DFT results

[HSE06 on r2SCAN+rVV10 geometries] O-deficient orthorhombic Pca2_1 HfO2 with uncompensated vacancies on 3.12% of the O sites, (111) film at -2% biaxial strain, Hf32O62 cell, uniform polarization reversal with the polar and spacer layers swapping roles (remark: not checked against measurements): ferroelectric switching barrier = 54.2 meV per formula unit
[ωB97X-D3(BJ)] gaseous SbMe2(SMe)⁺, doublet, cation of: (methanethiolato)dimethylantimony: Hirshfeld atomic charge of Sb = 0.58 e, q_Hirshfeld per Me ligand = 0.11 e, Hirshfeld charge on the methanethiolato ligand = 0.21 e, Hirshfeld atomic spin population of antimony = 0.51, Hirshfeld N_α − N_β for each methyl ligand = 0.09, Hirshfeld spin population on the methanethiolato ligand = 0.30
[scalar-relativistic r2SCAN] isolated Ga⁰–Ga⁰ atom pair, unrestricted formalism, lowest electronic state obtained: number of unpaired electrons (n_α − n_β) at r = 1.2 Å = 2, number of unpaired electrons (n_α − n_β) at r = 1.3 Å = 2, number of unpaired electrons (n_α − n_β) at r = 1.4 Å = 2, number of unpaired electrons (n_α − n_β) at r = 1.5 Å = 2, number of unpaired electrons (n_α − n_β) at r = 1.6 Å = 2, number of unpaired electrons (n_α − n_β) at r = 1.8 Å = 2
[ωB97M-V//ωB97X-D3(BJ)] Br atom loss from gas-phase PtBr2⁻ to give PtBr⁻ (remark: not checked against measurements): dissociation energy at 0 K = 4.39 eV
[RPBE ΔSCF on r2SCAN+rVV10 geometries] clean Si-Co-Si trilayer-terminated CoSi2(111), C atom (bonded to 3 H and Al; one of 2 alike) of intact adsorbed AlMe2Cl, adsorbate coverage of 0.91 per nm² (remark: not checked against measurements; at best metastable, as a reacted form is lower): C 1s core-electron binding energy shift (ΔCEBE) relative to C attached to 3 H and Al in an isolated (CH3)2AlCl molecule, once the adsorbate-free surface's work function is added = -2.18 eV
[PBE0-D3(BJ)/SMD//B3LYP-D4 with 12 explicit outer waters] aqueous equilibrium [TiCl(OH)(H2O)4]²⁺ + Cl⁻ + H⁺ ⇌ [TiCl2(H2O)4]²⁺ + H2O (remark: not checked against measurements, and ωB97M-V/SMD's mean absolute error on binding constants is 1.8 log units): log10 equilibrium constant (25 °C) = -11.5
[ωB97M-V/SMD//B3LYP-D4] Al–O bond-breaking step in the wet etching of Al2O3 (modeled by the Al(OH)2(H2O)-OAl(OH)2(H2O) cluster) by CH3COOH(aq), explicit solvation by 3 further H2O, 1 mol dm⁻³ etchant, mechanism in which the metal first coordinates the new ligand (remark: this method missed its lab check; includes the metal's uptake of water; the metal may hold too few waters; forms with a further bridge, which can be much lower, were left out): free energy of the pre-reaction complex with respect to the isolated reactants at 25 °C = -7.9 kJ mol⁻¹, first transition-state free energy with respect to infinitely separated reactants (aluminum–oxygen bond formation and hydrogen transfer, 25 °C) = 16.1 kJ mol⁻¹, Gibbs free energy of the intermediate (bond intact, new non-water ligand on the metal) relative to the separated reactants at 25 °C = -33.2 kJ mol⁻¹, Gibbs free energy of TS2 (Al–O bond cleavage) relative to the separated reactants at 25 °C = 21.5 kJ mol⁻¹, Gibbs energy ΔG of the post-reactive complex relative to the reactants at infinite separation (25 °C) = -6.6 kJ mol⁻¹
[HSE06 ΔSCF on r2SCAN geometries] 2H-MoS2 (space group P63/mmc), F on S's site next to N on S's site, 2H polytype, at the measured lattice, charge 0, atom: F with 3 Mo at 2.27 Å and 1 N at 2.41 Å, part of the defect (remark: such values missed their lab check, which had only other elements): ΔE_B(F 1s) relative to F_S (q = -1) = 1.27 eV
[HSE06 on r2SCAN geometries] amorphous In-Ga-Zn-O (In:Ga:Zn = 2:1:2), O atom (bonded to 2 In and 1 Ga; 3.22 Å from the defect) at an O vacancy (charge 0; the missing O was bonded to 1 In and 3 Zn; nearest metals Zn at 1.5 Å, Zn at 1.6 Å, In at 2.0 Å, Zn at 3.1 Å and Ga at 3.6 Å) (remark: such values missed their lab check; a learned potential made the glass): C_Q(¹⁷O) = 4.41 MHz
[r2SCAN-D4//ωB97X-D3(BJ)] the gas-phase protolysis Ni(tmeda)Cl2 + N2H4 → Ni(NH2NH)(tmeda)Cl + HCl, tmeda: tetramethylethylenediamine (remark: the same calculation in ωB97M-V missed its lab check on transition metals' reaction enthalpies; a ground state's spin is unsure): molar reaction enthalpy Δ_rH at T = 298 K = 127.3 kJ mol⁻¹
[r2SCAN+rVV10] amorphous SiO2 surface with an OH density of 4.1 nm⁻², reaction Mo(CO)6 → Mo(CO)5* + CO at a full inhibitor layer of HCOOH (bound by HCOOH + OH* → CHO2* + H2O; 4.1 per nm²), less one molecule per cell,, simulation cell cross-section 1.45 nm² (remark: not checked against measurements; one patch of a glass that a learned potential made; the slab has a lower form): TS energy relative to separated reactants = 0.98 eV, activation energy from the adsorbed state = 1.86 eV, increase in TS energy caused by the inhibitor, relative to the uninhibited surface, each at its best site = 0.60 eV, energy of the adsorbed products relative to the separated reactants = 0.79 eV, reaction energy to the fully separated products, referenced to the separated reactants = 0.92 eV
[PBEsol ΔSCF on r2SCAN+rVV10 geometries] Ir(111) with a quarter monolayer of O adsorbed at fcc hollows in a (2×2) pattern, O atom (in C4H10AlO; bonded to C and Al, and to Ir of the surface) of reacted AlMe2(OiPr) (split into C4H10AlO (on Ir and O) and CH3 (on O)), adsorbate coverage of 0.98 per nm² (remark: its lab check passed, but had no case like this; other products may be lower): O 1s BE (vs. E_F, one-point calibration to experiment) = 531.02 eV
[transition-state theory on r2SCAN+rVV10] fluorinated m-HfO2(-111), F areal density 18.3 × 10¹⁴ cm⁻², ligand transfer F* + SiCl4 → Cl* + SiFCl3, which hands Cl to a top Hf atom (originally bonded to 5 F and 3 O; already with 1 Cl in place of as many F), 1.31 nm^2 surface supercell (remark: this method missed its lab check on barriers; a higher saddle may lie on the way; the products lie above the transition state; the starting surface has a lower form; the surface is metastable, as it has a lower form): log10 of the rate per vacant site in s⁻¹ for barrier crossing from the gas phase, 1 Torr and 150 °C = -9.9, log10 of the rate per vacant site in s⁻¹ for barrier crossing from the gas phase, 1 Torr and 250 °C = -8.0, log10 of the rate per vacant site in s⁻¹ for barrier crossing from the gas phase, 1 Torr and 350 °C = -6.6, log10 of the kinetic constant in s⁻¹ for the adsorbed molecule passing over the barrier at 150 °C = -3.8, log10 of the kinetic constant in s⁻¹ for the adsorbed molecule passing over the barrier at 250 °C = -1.0, log10 of the kinetic constant in s⁻¹ for the adsorbed molecule passing over the barrier at 350 °C = 0.9
[HSE06 hybrid DFT] monoclinic InGaZnO4 (space group #10), N_O-Al_Ga pair, Ga and Zn ordered in rows, charge +2, spin 1/2, on the O site with 2 Ga and 2 Zn at a mean 1.99 Å, about Cs symmetry, nucleus: Ga with 5 O at 1.87 to 2.17 Å, 4.23 Å from the atom with the most spin, mean of 2 alike (remark: the isotropic part lacks core polarization): ⁶⁹Ga isotropic hyperfine coupling = -2.31 MHz, dipolar hyperfine coupling T(⁶⁹Ga) (A∥ = A_iso + 2T) = 0.20 MHz
[scalar-relativistic ωB97M-V] neutral Ni atom interacting with a neutral Lu atom in vacuum, zero of energy at infinitely separated atoms, lowest electronic state obtained (remark: not checked against measurements): pair interaction energy at an interatomic distance of 0.7 Å = 688.1 eV, pair interaction energy at an interatomic distance of 0.8 Å = 380.3 eV, pair interaction energy at an interatomic distance of 0.9 Å = 217.8 eV, pair interaction energy at an interatomic distance of 1 Å = 128.4 eV, pair interaction energy at an interatomic distance of 1.1 Å = 76.60 eV, pair interaction energy at an interatomic distance of 1.2 Å = 45.51 eV
[ωB97M-V//ωB97X-D3(BJ)] gas-phase dissociation Ti(NH2)2(NMe2)⁺ → Ti(NH2)(NMe2) + NH2⁺ (remark: not checked against measurements; a structure keeps a stray imaginary mode): dissociation energy at 0 K = 9.04 eV
[r2SCAN-D4//ωB97X-D3(BJ)] gas-phase dissociative electron attachment e⁻ + InMe(vinyl) → InMe + C2H3⁻ (remark: not checked against measurements): thermodynamic energy threshold E_thr at 0 K = 0.94 eV
[transition-state theory on optB88-vdW//r2SCAN+rVV10] bare W(110) slab, reaction MoO2Cl2 → MoOCl2* + O* at a full inhibitor layer of pyridine (bound by pyridine → C5H4N* + ½ H2; 4.7 per nm²), 1.48 nm² periodic slab, gas held at 10 Pa (remark: not checked against measurements; from a constrained structure, not a true saddle; the adsorbed precursor is ionized, so this holds only at about one per cell; the inhibitors move aside, over an unknown barrier; the product can fall back, so it assumes a further step that takes 1 s; the rate leaves out the wait in a deeper state, so may be far too fast; the top may be a constrained point on the way into the layer; with estimated vibrations): base-10 logarithm of the per-site net rate in s⁻¹ at 250 °C, assuming no competing reactions = -4.4, base-10 logarithm of the per-site net rate in s⁻¹ at 400 °C, assuming no competing reactions = -6.6, base-10 logarithm of the per-site net rate in s⁻¹ at 550 °C, assuming no competing reactions = -7.9
[PBE0-D3(BJ)/SMD//B3LYP-D4] Si(NHSiH3)(OSiH3)(OH)-NHSiH3 + HF2⁻ reaction in water (Si–N cleavage, silicon oxynitride cluster model), 3 extra explicit H2O, [etchant] = 1 M, associative pathway (remark: this method missed its lab check; the change with temperature is unreliable; ωB97M-V's Si-N barriers are far below those from measured etch rates): log10 of the pseudo-first-order Eyring rate constant per bond in s⁻¹ at 80 °C and 1 mol/L etchant = 3.8
[transition-state theory on ωB97M-V//PBE0-D3(BJ)] the gas-phase reaction NbH(OEt)4 → Nb(OEt)3 + EtOH (remark: not checked against measurements; the saddle lies below the separated products): lg(k∞/s⁻¹) at T = 200 °C = -8.4, lg(k∞/s⁻¹) at T = 300 °C = -4.6, lg(k∞/s⁻¹) at T = 400 °C = -1.9
[LAK ΔSCF on r2SCAN geometries] gallium zinc oxide (amorphous, 5 Ga per 1 Zn), O atom (of those within 4 Å) whose 1s level changes most at an O vacancy (charge 0) (remark: not checked against measurements; a learned potential made the glass): mean O 1s core-level binding-energy shift over 7 sites (relative to the O mean in the defect-free film) = -0.63 eV, O 1s core-level binding energy shift relative to the O average in the defect-free film (minimum over 7 sites) = -1.39 eV, highest O 1s core-level shift among 7 sites, relative to the mean O 1s binding energy of the defect-free film = -0.06 eV, 1σ spread of the O 1s core-level binding-energy shift over 7 sites = 0.54 eV
[RPBE//rev-vdW-DF2] Al(Me-amd)(CH3)2 adsorbed on Ru(0001), Me-amd: N,N'-dimethylacetamidinate (remark: the same calculation in rev-vdW-DF2 missed its lab check; a bond is so stretched that an adsorbate may be little more than its pieces; some starts fell apart, so it may be short-lived): energy of adsorption (negative = exothermic) = -0.01 eV, formation energy w.r.t. Al(s) + CH4(g) + NH3(g) + H2(g) = 5.63 eV
[scalar-relativistic r2SCAN] isolated Hg⁰–Hg⁰ atom pair, lowest-lying electronic state obtained: E_HOMO at R = 2.8 Å = -5.93 eV, E_HOMO at R = 3 Å = -6.12 eV
[scalar-relativistic r2SCAN] neutral Kr atom interacting with a neutral I atom in vacuum, lowest-lying electronic state obtained: energy gap between the two lowest electronic configurations found at 0.35 Å = 0.15 eV, energy gap between the two lowest electronic configurations found at 0.4 Å = 0.71 eV, energy gap between the two lowest electronic configurations found at 0.5 Å = 0.16 eV, energy gap between the two lowest electronic configurations found at 0.6 Å = 0.32 eV, energy gap between the two lowest electronic configurations found at 0.7 Å = 0.63 eV, energy gap between the two lowest electronic configurations found at 1.1 Å = 0.60 eV